r²SCAN+U predicts that TiNbO4 in P21/c has an average Bader volume per Ti atom of 8.2 Å^3, an average Bader volume per Nb atom of 8.9 Å^3 and an average Bader volume per O atom of 12.8 Å^3.
r2SCAN gives Ni2CoAl in F-43m a Co local moment of 1.70 μ_B and an Al local moment of -0.04 μ_B.
r2SCAN predicts that Ti2Fe4Al3 in P-3m1 has a Ti local moment of -0.09 μ_B.
r2SCAN gives GdPdCd in P-62m a Gd local moment of 7.16 μ_B.